Simulation summary

C8H10BaN2O7(110) surface (space group #15), outermost layer H, subsurface BaHO
functional: r2SCAN+rVV10
filled surface states above valence top: 0.53 eV
tensile surface stress averaged over directions: 0.1 N/m